Simulation summary

According to LAK on r²SCAN geometries, an In atom (neighbours O at 2.04, 2.11, 2.16 and 2.24 Å; H at 1.78 Å; nearest metal In at 3.09 Å; 1.78 Å from the defect) at interstitial H (charge -1; as H on metal; nearest metals In at 1.8 Å, Ga at 1.9 Å, Ga at 2.5 Å, Ga at 2.8 Å and In at 3.8 Å) in a-InGaZnO$_4$ cooled at a rate of 3 × 10¹² K/s (remark: such values missed their lab check, which had only other elements; a learned potential made the glass; usually not the lowest form at this charge; includes a lasting rearrangement of the glass) has a quadrupole coupling C_Q of ¹¹⁵In of 202 MHz and a field-gradient asymmetry η of 0.55.